Calculated properties

Mg2PdAu4Zn (space group P4/mmm) was studied in r2SCAN meta-GGA, where its D(EF) equals 0.31 per eV per atom.

SrLa3Zn4 (space group P4/mmm) was studied in r2SCAN meta-GGA, where its D(EF) equals 0.71 per eV per atom.